Calculated properties

gas-phase reaction TeI2 → TeI + I
functional: a collision-limit estimate on ωB97M-V//PBE0-D3(BJ)
remark: not checked against measurements; spin-orbit coupling is treated only roughly
common logarithm of an upper bound on the high-pressure-limit rate constant in s⁻¹ at 200 °C: 0.9
common logarithm of an upper bound on the high-pressure-limit rate constant in s⁻¹ at 300 °C: 3.5
common logarithm of an upper bound on the high-pressure-limit rate constant in s⁻¹ at 400 °C: 5.3

O3 adsorbed on the clean InP(110) surface, coverage 0.68 per nm², intact
functional: r2SCAN+rVV10
remark: at best metastable, as a reacted form is lower in r2SCAN+rVV10
surface deformation energy: 0.81 eV
adsorbate deformation energy: 0.44 eV
adsorbate-surface interaction energy relative to the deformed fragments: -2.79 eV
nonlocal dispersion contribution to the adsorption energy: -0.17 eV
change in zero-point energy upon adsorption: 0.02 eV
highest harmonic vibrational frequency of the adsorbate: 998 cm-1